Simulation summary

At the PBE0-D3(BJ) level, gaseous CH3C(O)CHO shows a nearest-neighbor C-H distance of 1.090 Å, a d_max(C-H) of 1.11 Å, a r_min(C–C) of 1.490 Å, a longest bonded C-C distance of 1.53 Å, a nearest-neighbor C-O distance of 1.200 Å and a d_max(C-O) of 1.21 Å.
According to PBE0-D3(BJ), gaseous CH3CH(CH3)NCCHNC(CH3)CH3 has a nearest-neighbor C-H distance of 1.090 Å, a d_max(C-H) of 1.10 Å, a r_min(C–C) of 1.320 Å, a longest bonded C-C distance of 1.52 Å, a nearest-neighbor C-N distance of 1.210 Å and a d_max(C-N) of 1.47 Å.
According to PBE0-D3(BJ), gaseous CH3CH(CH3)NCHCH3 has a nearest-neighbor C-H distance of 1.090 Å, a d_max(C-H) of 1.10 Å, a r_min(C–C) of 1.490 Å, a longest bonded C-C distance of 1.52 Å, a nearest-neighbor C-N distance of 1.260 Å and a d_max(C-N) of 1.45 Å.
At the PBE0-D3(BJ) level, gaseous CH3CH(CH3)CH(CH3)CH3 shows a nearest-neighbor C-H distance of 1.090 Å, a d_max(C-H) of 1.10 Å, a r_min(C–C) of 1.520 Å and a longest bonded C-C distance of 1.54 Å.